Simulation summary

Within DFT-r2SCAN, the (0001) intermetallic Mn3Co surface in P6_3/mmc (slab thickness = 7.8 Å) is found to have a density of states within about 0.2 eV of the Fermi level of 1.243 states/eV per atom.
the (10-10) intermetallic Y4Zn3Al surface in R-3m (slab thickness = 5.8 Å) was studied in DFT (LDA), where its density of states within about 0.2 eV of the Fermi level equals 1.008 states/eV per atom.
the (10-10) intermetallic W6Ag surface in R-3 (slab thickness = 10.3 Å) was studied in r2SCAN+SOC, where its density of states within about 0.2 eV of the Fermi level equals 0.648 states/eV per atom.
Within SOGGA, the (001) intermetallic Mg5In2Sn2 surface in C2/m (slab thickness = 18.5 Å) is found to have a density of states within about 0.2 eV of the Fermi level of 0.382 states/eV per atom.
Within DFT-PBEsol, a thin film exposing the (001) face of intermetallic PtPd3Ag2 (around 8 Å in thickness, indices relative to the ordered structure's axes) is found to have a density of states within about 0.2 eV of the Fermi level of 1.141 states/eV per atom.
Within DFT-HSE06, the (110) surface of VWFe2 in P4/mmm (7.8 Å film) is found to have a density of states within about 0.2 eV of the Fermi level of 0.617 states/eV per atom.
A (110) slab of niobium ruthenium telluride Nb2RuTe4 in C2/m (slab thickness = 10.6 Å) was studied in GAM, where its density of states within about 0.2 eV of the Fermi level equals 0.433 states/eV per atom.
A thin film exposing the (010) face of intermetallic Ca3Pd (≈10-Å-thick layer) was studied in DFT-r2SCAN, where its density of states within about 0.2 eV of the Fermi level equals 0.638 states/eV per atom.
Within DFT-PBEsol, the (110) surface of Heusler ZrNi2In in Fm-3m (8.8 Å film) is found to have a density of states within about 0.2 eV of the Fermi level of 0.714 states/eV per atom.
Within OFR2, a (110) slab of scandium vanadium carbide Sc2VC2 in C2/c (slab thickness = 9.1 Å) is found to have a density of states within about 0.2 eV of the Fermi level of 0.739 states/eV per atom.
Within DFT-PBEsol, intermetallic IrPd2Sn4 in R-3m is found to have a density of states within about 0.2 eV of the Fermi level of 0.337 states/eV per atom, a shear modulus (Hill average) of 38.40 GPa, a Young's modulus (Hill average) of 103.9 GPa, an elastic constant C11 of 158.6 GPa, an elastic constant C12 of 110.0 GPa and an elastic constant C13 of 81.82 GPa.
the (110) Zr3CAs surface in Cmcm (slab thickness = 13.3 Å) was studied in HISS, where its density of states within about 0.2 eV of the Fermi level equals 0.434 states/eV per atom.